{"formula": "CH₃CH(CH₃)OH* → CH₃C(CH₃)OH* + H* on Mo(110) precovered with 1.8 CH₂CHCHCH₂/nm²", "case": "in-plane cell area 1.12 nm²", "xc": "harmonic transition-state theory on optB88-vdW//rev-vdW-DF2", "remark": "the same calculation in rev-vdW-DF2 missed its lab check on clean surfaces' barriers; the layer has a lower arrangement that the search missed; any barrier to entering the layer is left out; may be too fast, as any rise to the separated fragments isn't counted", "log10 of the reaction probability per collision from the gas (300 °C, if the layer doesn't block it)": -4.1}
{"formula": "reaction Ru(tmm)(CO)3* → Ru(tmm)(CO)2* + CO* on Ru(10-15) precovered with 8.9 NH per nm²", "case": "1.69 nm² cell, tmm: trimethylenemethane", "xc": "harmonic transition-state theory on RPBE//rev-vdW-DF2", "remark": "may be too fast, as any rise to the separated fragments isn't counted", "log10 of the reaction probability per collision from the gas (300 °C, if the layer doesn't block it)": -20.8}
{"formula": "reaction Ir(C2H4)2(acac)* → Ir(C2H4)2* + acac* on Ir(111) precovered with 5.0 C2H5 per nm²", "case": "1.61 nm² cell, acac: acetylacetonate", "xc": "harmonic transition-state theory on RPBE//rev-vdW-DF2", "remark": "the barrier may be too high, as the path starts above the reactants' lowest state; DFT didn't follow the whole path; may be too fast, as any rise to the separated fragments isn't counted", "log10 of the reaction probability per collision from the gas (300 °C, if the layer doesn't block it)": -57.0}
{"formula": "the reaction Rh(C2H4)2(Cp)* → Rh(C2H4)(Cp)* + C2H4* on Rh(111) precovered with 5.1 O per nm²", "case": "1.57 nm² cell", "xc": "harmonic transition-state theory on optB88-vdW//rev-vdW-DF2", "remark": "the same calculation in rev-vdW-DF2 missed its lab check on clean surfaces' barriers; any barrier to entering the layer is left out; only an estimate, as no saddle converged; may be too fast, as any rise to the separated fragments isn't counted", "log10 of the reaction probability per collision from the gas (300 °C, if the layer doesn't block it)": -2.6}